DFT results

## diamond (001)/Pb interface
r²SCAN with HSE06 band edges results
remark: this method failed its lab check
Schottky barrier height for electrons: 4.35 eV
Schottky barrier height for holes: 0.94 eV
experiment: Pb on C (diamond): Schottky barrier for holes = 0.8 eV ((001) face, hydrogen-terminated surface, I-V)

## film of cubic LuPd (111) on monoclinic As2Te3 (100)
r²SCAN+rVV10 with HSE06 band edges results
remark: this method failed a lab check: a barrier's change between two metals on one substrate
Schottky barrier height for electrons: 0.05 eV
Schottky barrier height for holes: 0.61 eV

## film of α-MoB (001) on rhombohedral SrNiF6 (11-20)
r²SCAN+rVV10 with HSE06 band edges results
remark: this method failed a lab check: a barrier's change between two metals on one substrate
Schottky barrier height for electrons: 0.53 eV
Schottky barrier height for holes: 3.30 eV

## amorphous Y0.8Al0.2O1.5 on Ge
r²SCAN with hybrid band edges results
remark: a learned potential made the glass; this method failed its lab check
conduction-band offset (Y0.8Al0.2O1.5 minus Ge): 2.698 eV
valence-band offset (Ge minus Y0.8Al0.2O1.5): 2.779 eV

## Pa-3 PdAs2(100) on Cmcm BaZnOS(010)
r²SCAN+rVV10 with HSE06 band edges results
remark: this method failed a lab check: a barrier's change between two metals on one substrate
Schottky barrier height for electrons: 1.23 eV
Schottky barrier height for holes: 2.15 eV

## Tb on AlN(0001)
r²SCAN with HSE06 band edges results
remark: this method failed its lab check; 4f levels left out
Schottky barrier height for electrons: 1.36 eV
Schottky barrier height for holes: 4.25 eV

## AlN (0001)/Cr interface
r²SCAN with HSE06 band edges results
remark: this method failed its lab check
Schottky barrier height for electrons: 2.98 eV
Schottky barrier height for holes: 2.62 eV

## BP (110)/Cu interface
r²SCAN with HSE06 band edges results
remark: this method failed a lab check: a barrier's change between two contacts on one III–V crystal; this method failed a lab check: a barrier's change between two nitrides or other such compounds on Si or Ge
Schottky barrier height for electrons: 1.26 eV
Schottky barrier height for holes: 0.68 eV

## GaN (0001)/Pd3P interface
r²SCAN with HSE06 band edges results
remark: this method failed its lab check
Schottky barrier height for electrons: 1.15 eV
Schottky barrier height for holes: 2.01 eV

## AlN (10-10)/Ta3Sn interface
r²SCAN with HSE06 band edges results
remark: this method failed its lab check
Schottky barrier height for electrons: 2.60 eV
Schottky barrier height for holes: 3.01 eV

## Pt on AlGaAs2(001)
r²SCAN with HSE06 band edges results
remark: this method failed a lab check: a barrier's change between two contacts on one III–V crystal; this method failed a lab check: a barrier's change between two nitrides or other such compounds on Si or Ge
Schottky barrier height for electrons: 1.04 eV
Schottky barrier height for holes: 0.70 eV

## N in place of Ge or Si at the interface of NiSi0.5Ge0.5(010) on Si0.5Ge0.5(001), 1.62×10¹⁴ per cm²
DFT (r2SCAN) results
remark: another sort of site lies lower; a lone dopant may differ; an idealized interface; this method failed its lab check
n-type SBH: 0.50 eV
hole Schottky barrier height: 0.10 eV

## film of cubic Nb3Ge (110) on perovskite GdGaO3 (100)
r²SCAN+rVV10 with HSE06 band edges results
remark: this method failed a lab check: a barrier's change between two metals on one substrate; 4f levels left out
Schottky barrier height for electrons: 2.01 eV
Schottky barrier height for holes: 3.82 eV

## Pt(111) on GeO2(101) (rutile structure)
r²SCAN+rVV10 with HSE06 band edges results
Schottky barrier height for electrons: 1.02 eV

## film of cubic DyH2 (111) on trigonal Ge2Sb2Te5 (0001)
r²SCAN+rVV10 with HSE06 band edges results
remark: this method failed a lab check: a barrier's change between two metals on one substrate; 4f levels left out
Schottky barrier height for electrons: -0.14 eV
Schottky barrier height for holes: 0.47 eV

## NiAl (110)/Sr-terminated orthorhombic perovskite-type SrHfO3 (101)
r²SCAN+rVV10 with HSE06 band edges results
Schottky barrier height for electrons: 1.70 eV

## film of tetragonal NbPd3 (001) on cubic ZnGa2O4 (100)
r²SCAN+rVV10 with HSE06 band edges results
remark: this method failed a lab check: a barrier's change between two metals on one substrate
Schottky barrier height for electrons: 0.66 eV
Schottky barrier height for holes: 3.76 eV

## Ti3Pt5 on SiGe(001)
r²SCAN with HSE06 band edges results
remark: this method failed its lab check
Schottky barrier height for electrons: 0.65 eV
Schottky barrier height for holes: 0.39 eV

## Si (001)/MoSi2 interface, with Y segregated at the interface
r²SCAN with HSE06 band edges results
remark: this method failed its lab check
Schottky barrier height for electrons: 0.41 eV
Schottky barrier height for holes: 0.70 eV

## film of hexagonal Tb (0001) on triclinic In4Sn3O12 (01-1)
r²SCAN+rVV10 with HSE06 band edges results
remark: this method failed a lab check: a barrier's change between two metals on one substrate; 4f levels left out
Schottky barrier height for electrons: -0.42 eV
Schottky barrier height for holes: 3.20 eV

## InAlAs2 (110)/WGe2 interface
r²SCAN with HSE06 band edges results
remark: this method failed a lab check: a barrier's change between two contacts on one III–V crystal; this method failed a lab check: a barrier's change between two nitrides or other such compounds on Si or Ge
Schottky barrier height for electrons: 0.46 eV
Schottky barrier height for holes: 0.90 eV

## Fm-3m TiC(100) on I-42d MgSiAs2(101)
r²SCAN+rVV10 with HSE06 band edges results
remark: this method failed a lab check: a barrier's change between two metals on one substrate
Schottky barrier height for electrons: 0.59 eV
Schottky barrier height for holes: 1.17 eV

## film of hexagonal MgB2 (10-11) on TiO2 (100) [P42/mnm]
r²SCAN+rVV10 with HSE06 band edges results
remark: this method failed a lab check: a barrier's change between two metals on one substrate
Schottky barrier height for electrons: 0.45 eV
Schottky barrier height for holes: 2.92 eV

## SiGe (110)/LaSi interface
r²SCAN with HSE06 band edges results
Schottky barrier height for electrons: 0.54 eV
Schottky barrier height for holes: 0.50 eV